Simulation summary

DFT (LDA) predicts that a V_Pd× center (6-fold site) in hexagonal SrPd₅ (P6/mmm) (36-atom cell) has an average outward displacement of the defect's nearest neighbors of -0.068 Å and a maximum host-atom displacement Δr_max of 0.155 Å.

DFT (PBEsol) gives a V_H× center in tetragonal MgNiH₂ (P4/mmm) (under +1% of biaxial strain in the (001) plane (on the ordered crystal's own axes), 32-atom cell) an average outward displacement of the defect's nearest neighbors of -0.007 Å and a maximum host-atom displacement Δr_max of 0.088 Å.

DFT (r2SCAN) predicts that an As_In× center in wurtzite indium(III) arsenide (P6₃mc) (36-atom cell) has an average outward displacement of the defect's nearest neighbors of -0.022 Å and a maximum host-atom displacement Δr_max of 0.037 Å.

DFT (r2SCAN) predicts that a V_Ta× center (site 2 of 2) in monoclinic Hf₂Ta₃C₅ (C2/m) (30-atom cell) has an average outward displacement of the defect's nearest neighbors of 0.051 Å and a maximum host-atom displacement Δr_max of 0.073 Å.

DFT (r2SCAN) predicts that a neutral Mo vacancy (site 2 of 2) in Mo2RuN3 (Cc) (36-atom cell) has an average outward displacement of the defect's nearest neighbors of -0.009 Å and a maximum host-atom displacement Δr_max of 0.231 Å.

PBE+D3(BJ) gives a V_S× center (site 3 of 3) in trigonal Mo₂S₃Se (P3m1) (24-atom cell) an average outward displacement of the defect's nearest neighbors of -0.024 Å and a maximum host-atom displacement Δr_max of 0.038 Å.

PBE+D3(BJ) gives a V_Nb× center in hexagonal niobium disulphide (P6₃/mmc) (24-atom cell) an average outward displacement of the defect's nearest neighbors of 0.013 Å and a maximum host-atom displacement Δr_max of 0.064 Å.

DFT (PBE) predicts that a neutral Re vacancy in WReO6 (P4/mmm) (32-atom cell) has an average outward displacement of the defect's nearest neighbors of 0.060 Å and a maximum host-atom displacement Δr_max of 0.224 Å.

DFT (r2SCAN) predicts that a V_In× center in monoclinic Au₃Ag₃In₂ (P2) (32-atom cell) has an average outward displacement of the defect's nearest neighbors of -0.084 Å and a maximum host-atom displacement Δr_max of 0.271 Å.

DFT (PBE) gives a V_O× center in rhombohedral Li₂NbSbO₆ (R3̄) (40-atom cell) (remark: doubtful: the cells may differ in a second way, such as a distortion that only some of them made, so their differences needn't come from the stated change) an average outward displacement of the defect's nearest neighbors of 0.052 Å and a maximum host-atom displacement Δr_max of 1.026 Å.

DFT (PBEsol) predicts that a V_Si× center (next to 2 Ni, 2 Si and 5 Ti) in monoclinic Ti₃NiSi₄ (Pm) (32-atom cell) has an average outward displacement of the defect's nearest neighbors of -0.021 Å and a maximum host-atom displacement Δr_max of 0.150 Å.

DFT (PBEsol) predicts that a Li_Mg× center in orthorhombic lithium magnesium nitride (24-atom cell) has an average outward displacement of the defect's nearest neighbors of 0.037 Å and a maximum host-atom displacement Δr_max of 0.158 Å.

DFT (r2SCAN) gives a V_B× center in tetragonal tungsten hemiboride (I4/mcm) (24-atom cell) an average outward displacement of the defect's nearest neighbors of -0.031 Å and a maximum host-atom displacement Δr_max of 0.056 Å.

PBE+D3(BJ) gives a V_In× center (site 2 of 4) in trigonal In₄TeSe₂S (P3m1) (32-atom cell) an average outward displacement of the defect's nearest neighbors of 0.238 Å and a maximum host-atom displacement Δr_max of 1.303 Å.

DFT (LDA) gives a V_Si× center (site 5 of 7) in triclinic Si₇CGe₆ (P1) (28-atom cell) (remark: doubtful: the result may have an error that comes from the set-up or the analysis) an average outward displacement of the defect's nearest neighbors of 0.290 Å.

DFT (PBE) predicts that a V_Te× center (site 2 of 3) in monoclinic Cd₅Se₂Te₃ (Cm) (30-atom cell) has an average outward displacement of the defect's nearest neighbors of -0.134 Å and a maximum host-atom displacement Δr_max of 0.863 Å.